Calculated properties

At the HSE level, Lu$_{2}$Ge$_{2}$O$_{7}$ (C2/m) (remark: without LO-TO splitting) shows a top zone-centre optical mode of 994 cm-1.
At the DD-RSH-CAM level, Rb$_{2}$PdF$_{2}$Cl$_{2}$ (Pmm2) shows a calculated smallest direct gap of 6.766 eV.
At the LDA (VWN) level, MgI2 (P63mc) shows a calculated smallest direct gap of 3.469 eV.
According to r²SCAN, Cs2KRbAu2P2 (Pm) has an average distance from Rb to its 15 nearest neighbors of 3.870 Å and an average distance from K to its 15 nearest neighbors of 3.873 Å.
According to GGA-PBEsol, YGaAs$_{2}$ (P$\bar{4}$m2) (remark: without LO-TO splitting) has a top zone-centre optical mode of 224 cm-1.
According to GGA-PBEsol, Pb$_{7}$S$_{5}$Se$_{2}$ (R$\bar{3}$m) has an elastic tensor component C$_{33}$ of 83.28 GPa, an elastic tensor component C$_{44}$ of 49.93 GPa, a Poisson's ratio from the Hill-averaged bulk and shear moduli of 0.267, a speed of sound (longitudinal, polycrystalline) of 3.565 km s⁻¹, a polycrystalline shear wave velocity of 2.011 km s⁻¹ and a Debye temperature from elastic wave velocities of 223.6 K.
According to r²SCAN, SrRu2Si2 (I4/mmm) has a volume of 18.3 Å³ per atom.
According to r²SCAN, Sc$_{2}$CH$_{2}$ (P$\bar{3}$m1) has a volume of 10.8 Å³ per atom.
According to r²SCAN, Au$_{3}$N (Pm$\bar{3}$m) has a volume of 19.6 Å³ per atom.
At the HSE level, CaMgAu$_{2}$ (P4/mmm) (shear strain of +2.4% between the [100] and [001] directions) shows a calculated energy band gap of 0.00 eV.
At the SevenNet-l3i5 (machine-learned potential) level, Ga$_{2}$SiSe (I$\bar{4}$2d) shows a bulk modulus of 61 GPa.
At the HSE level, MnCo$_{2}$Sn (Fm$\bar{3}$m) (uniaxial strain ∥ [110]: -3%) (remark: doubtful; without LO-TO splitting) shows a top zone-centre optical mode of 245 cm-1.